Crystal  Space group  Method  Result
BaAc2MnS5  I4/mcm  r2SCAN+rVV10  distance to the next valence band of its spin 0.00 eV
NiP2O7  C2  r2SCAN+U  distance to the next valence band of its spin 0.04 eV
LiMnGeO4  Imma  r2SCAN+U  distance to the next valence band of its spin 1.70 eV
MnTaNbO6  P42nm  r2SCAN+U  distance to the next valence band of its spin 0.08 eV
CsLaCoO4  P21/m  r2SCAN+U  distance to the next valence band of its spin 0.01 eV
Rb3CeY2S6  C2/m  r2SCAN+rVV10  distance to the next valence band of its spin 2.00 eV; distance to the valence top of the other spin 1.97 eV
Ba2CuMgFe2F14  C2/c  r2SCAN+U  distance to the next valence band of its spin 0.00 eV; distance to the valence top of the other spin 0.83 eV
K4La3PuO8  R-3m  r2SCAN  distance to the next valence band of its spin 0.10 eV; distance to the valence top of the other spin 2.99 eV